Relaxed structures from a DFT study of the reaction AlH3(N(CH3)3)* → AlH3* + N(CH3)3* on Mo(110) precovered with 8.0 Cl per nm²

They can include metastable forms and reference structures, such as a clean host or a free molecule. Learned potentials proposed many of the starting structures, and made any amorphous part.

A slab (Cl9Mo64), relaxed in rev-vdW-DF2 with the first 32 atoms held:
73
Lattice="10.9074 0 0 -3.6358 10.2836 0 0 0 27.5" pbc="T T F"
Mo 0 0 6
Mo 2.727 0 6
Mo 5.454 0 6
Mo 8.181 0 6
Mo -0.909 2.571 6
Mo 1.818 2.571 6
Mo 4.545 2.571 6
Mo 7.272 2.571 6
Mo -1.818 5.142 6
Mo 0.909 5.142 6
Mo 3.636 5.142 6
Mo 6.363 5.142 6
Mo -2.727 7.713 6
Mo 0 7.713 6
Mo 2.727 7.713 6
Mo 5.454 7.713 6
Mo 0.909 1.285 8.226
Mo 3.636 1.285 8.226
Mo 6.363 1.285 8.226
Mo 9.089 1.285 8.226
Mo 0 3.856 8.226
Mo 2.727 3.856 8.226
Mo 5.454 3.856 8.226
Mo 8.181 3.856 8.226
Mo -0.909 6.427 8.226
Mo 1.818 6.427 8.226
Mo 4.545 6.427 8.226
Mo 7.272 6.427 8.226
Mo -1.818 8.998 8.226
Mo 0.909 8.998 8.226
Mo 3.636 8.998 8.226
Mo 6.363 8.998 8.226
Mo 10.875 0.002 10.428
Mo 4.534 2.557 10.445
Mo 9.995 2.574 10.416
Mo 0.899 5.147 10.447
Mo 6.375 5.129 10.45
Mo 3.635 5.154 10.429
Mo 2.72 7.714 10.433
Mo 4.556 10.276 10.447
Mo 5.465 0.001 10.453
Mo 1.82 2.572 10.453
Mo 7.297 2.576 10.47
Mo 9.083 5.141 10.506
Mo 0.013 7.695 10.498
Mo 5.464 7.724 10.505
Mo 8.177 7.712 10.489
Mo -0.899 10.278 10.492
Mo 6.324 1.258 12.531
Mo 0.976 1.299 12.596
Mo 9.164 1.301 12.632
Mo 2.784 3.79 12.598
Mo -0.047 3.88 12.589
Mo 5.411 3.913 12.588
Mo 4.543 6.37 12.57
Mo 3.579 8.929 12.636
Mo -1.898 9.104 12.559
Mo 3.665 1.304 12.706
Mo 8.163 3.834 12.69
Mo 1.891 6.385 12.656
Mo 7.3 6.402 12.741
Mo -0.873 6.487 12.711
Mo 0.94 9.012 12.683
Mo 6.375 9.003 12.722
Cl 0.487 5.432 14.543
Cl -0.682 8.318 14.531
Cl 4.915 10.03 14.518
Cl 5.109 0.525 14.629
Cl 2.256 2.272 14.605
Cl 9.49 2.861 14.592
Cl 6.708 4.539 14.603
Cl 3.403 7.113 14.623
Cl 7.06 7.755 14.795
